monoclinic BaTi₅O₁₁ (P2₁/c), neutral titanium vacancy (VTi) (site 3 of 5), cell size N_atoms = 68
functional: MS1
net spin moment of the cell: 2 μB
largest spin moment on one atom: 0.706 μB

tetragonal Pd₂Au₂Bi (P4/mbm), nickel at the gold position (NiAu), substitution level 1/12
functional: HSEsol
remark: doubtful
net spin moment of the cell: 0.992 μB
largest spin moment on one atom: 0.990 μB